{"compound": "Nb4B2SnAs", "space_group": "P-6m2", "system": "(11-20) facet, 8.3 Å thick film", "method": "r²SCAN", "surface energy per unit area [J/m^2]": 2.52}
{"compound": "CdTlBr3", "space_group": "Pnma", "system": "(001) facet, 15.2 Å thick film", "method": "GGA-PBEsol", "surface energy per unit area [J/m^2]": 0.10}
{"compound": "Al2BPAs2", "space_group": "P3m1", "system": "(11-20) facet, 9.4 Å thick film", "method": "PET-OMat-S (machine-learned potential)", "surface energy per unit area [J/m^2]": 0.30}
{"compound": "Sn4Au5Cu", "space_group": "I4", "system": "(110) facet, 5.9 Å thick film", "method": "HSE", "remark": "doubtful: it includes the strain energy of another functional's geometry", "surface energy per unit area [J/m^2]": 0.44}
{"compound": "ZrRb2Br6", "space_group": "Fm-3m", "system": "(111) facet, 18.4 Å thick film", "method": "r²SCAN", "surface energy per unit area [J/m^2]": 0.07}
{"compound": "Al6Cu2CoRu", "space_group": "P3m1", "system": "(11-20) facet, 4.1 Å thick film", "method": "GGA-PBEsol", "surface energy per unit area [J/m^2]": 1.73}
{"compound": "AgPt", "space_group": "P-3m1", "system": "(0001) facet, 9.5 Å thick film", "method": "r²SCAN", "surface energy per unit area [J/m^2]": 1.06}
{"compound": "Ti3Sn", "space_group": "I4/mmm", "system": "(100) surface, 8.0 Å film", "method": "GGA-PBEsol", "surface energy per unit area [J/m^2]": 1.79}
{"compound": "ZnW2Ti3", "space_group": "P4/mmm", "system": "(110) facet, 4.5 Å thick film", "method": "GGA-PBEsol", "surface energy per unit area [J/m^2]": 2.41}
{"compound": "FeUAs2", "space_group": "P4/nmm", "system": "(100) facet, 3.9 Å thick film", "method": "PBEsol+SOC", "surface energy per unit area [J/m^2]": 1.27}
{"compound": "Pd6La2P", "space_group": "R-3m", "system": "(0001) facet, 17.0 Å thick film", "method": "rev-vdW-DF2", "remark": "doubtful: it includes the strain energy of another functional's geometry", "surface energy per unit area [J/m^2]": 1.19}
{"compound": "Cu13Pt2", "space_group": "P-1", "system": "(100) facet, 10.6 Å thick film", "method": "r2SCAN+SOC", "remark": "doubtful: it includes the strain energy of another functional's geometry", "surface energy per unit area [J/m^2]": 1.83}